First-principles data

We ran DFT-r2SCAN on Fe on Si's site at the perfect screw dislocation in Si in Fd-3m (Burgers vector 1/2⟨110⟩, line along ⟨110⟩, core structure: glide set, reconstructed with a double period, one defect per 15.4 Å of line) and found that its nearest-neighbor distance of Fe at the dislocation core, charge state 0 is 2.35 angstrom, its Löwdin charge on Fe at the dislocation core in charge state 0 is 0.66 e, its local magnetic moment of Fe at the dislocation core, charge state 0 (Hirshfeld partitioning) is 2.28 μ_B, its distance of the lowest-energy site from the dislocation core centre, charge state 0 is 2.7 angstrom and its percentage excess in Voronoi volume, in the pristine core, at its preferred site in charge state 0 is 4.8 %.